Calculated properties

HSE12 gives YPd2Al (P63/mmc) (at 12 GPa) a computed band gap of 0.00 eV.
WC gives trigonal TaV3Ga2C2 (P3m1) (remark: doubtful: it includes the strain energy of another functional's geometry) a ΔHf of -0.58 eV per atom.
DFT-r2SCAN gives rhombohedral AgSn2Sb (R3m) a crystal density of 7.218 g cm⁻³, an average nearest-neighbor distance ⟨dNN⟩ of 2.922 Å, a cell parameter a of 4.294 Å, a unit-cell parameter c of 20.19 Å and a ⟨dNN⟩ (Ag site, 6-fold coordination) of 2.885 Å.
mTASK gives Sr3Ti2SnO9 (P-3m1) a computed band gap of 3.68 eV.
DFT-PBEsol predicts that HfZr2VN4 (Pmmm) (on the lattice of HfZr2TiN4) (remark: doubtful) has a net spin moment of 0.15 μB per atom.
DFT-r2SCAN predicts that orthorhombic Ga5N2As3 (Imm2) has an average volume per atom of 17.5 A^3/atom.
DFT-PBEsol predicts that rhombohedral sodium niobium oxide (NaNbO3) (R3m) has an ε∞ (isotropic average) of 5.324, a polarization-averaged long-wavelength refractive index of 2.307 and an optical birefringence (extraordinary minus ordinary) of -0.091.
vdW-DF-cx predicts that tetragonal ordered Hf1.5Ti0.5Pd (P4mm) has a near-Fermi-level density of states (DOS, window half-width ≈ 0.4 eV) of 0.719 states/eV per atom.
r2SCAN+rVV10 predicts that trigonal ordered Hf0.75Ti0.25Se1.25Te0.75 (P3m1) (at 8 GPa) has a volume change of -14.52 %.
DFT-r2SCAN predicts that orthorhombic ordered Cs0.5Na0.5Li2As0.5P0.5 (Pmm2) has an electron effective mass of 0.30 m_0.
DFT (LDA) predicts that monoclinic C2H3CuClN (P21/m) has an average volume per atom of 11.1 A^3/atom.
DFT-HSE06 predicts that tetragonal BAl4As4Sb (I-4m2) (under +4.5% shear between [100] and [001]) has a computed lowest direct band-gap energy E_dir of 1.016 eV, a strain energy Es of 7.674 meV atom⁻¹ and a shear component of the stress tensor of 2.468 GPa.